Calculated properties

Calculations on an O atom (bonded to 2 Ga and 1 Zn; 3.58 Å from the defect) at an O vacancy (charge +2; the missing O was bonded to 3 In and 1 Ga; nearest metals In at 2.0 Å, In at 2.2 Å, Ga at 2.8 Å, In at 2.8 Å and In at 3.5 Å) in a-InGaZnO$_{4}$ (cooling rate 270 K/ps) with LAK on r²SCAN geometries (remark: such values missed their lab check; a learned potential made the glass; the structure isn't a minimum in HSE06; includes a lasting rearrangement of the glass) yield a ¹⁷O quadrupole coupling constant (C_Q) of 4.07 MHz.